{"compound": "Bi6Se4S2Te3", "space_group": "P-1", "method": "rev-vdW-DF2", "calculated band-gap energy [eV]": 0.7}
{"compound": "magnesium tantalate", "space_group": "P4_2/mnm, #136", "system": "antimony-on-tantalum substitution (Sb_Ta), 1 of 8 replaced", "method": "r2SCAN meta-GGA", "remark": "doubtful", "substitution energy [eV]": 5.4}
{"compound": "V2Hf2C3", "space_group": "C2/m, #12", "method": "DFT (PBEsol)", "a [angstrom]": 10.63, "b lattice parameter [angstrom]": 3.130, "cell parameter along the c axis [angstrom]": 5.223, "density [g/cm3]": 9.916, "nearest-neighbor distance averaged over all atoms [angstrom]": 2.076, "lattice parameter β (conventional cell) [°]": 107.5}
{"compound": "MgMo2Ni2Rh", "space_group": "I4mm", "method": "MACE-MPA-0 (machine-learned potential)", "atomic volume [Å^3/atom]": 14}
{"compound": "palladium selenite", "space_group": "C2/m, #12", "method": "rVV10", "formation enthalpy [eV atom⁻¹]": -0.7}
{"compound": "Mg3Y3Cu2Ga", "space_group": "P31m", "system": "neutral Ga-on-Y antisite, 27-atom cell", "method": "r2SCAN meta-GGA", "average nearest-neighbor outward relaxation at the defect site [angstrom]": -0.071, "maximum atomic displacement in the host lattice [angstrom]": 0.429}
{"compound": "Sc3Si5", "space_group": "P1", "system": "neutral H interstitial, 32-atom cell, Si-rich", "method": "DFT-LDA", "remark": "doubtful: it includes the strain energy of another functional's geometry", "formation enthalpy [eV]": -0.1}
{"compound": "kotulskite (palladium monotelluride)", "space_group": "P6_3/mmc, #194", "system": "iodine-on-tellurium substitution (I_Te), 1 of 16 replaced", "method": "r2SCAN+SOC", "density of states N(E) averaged over approximately EF ± 0.4 eV [states/eV per atom]": 0.517}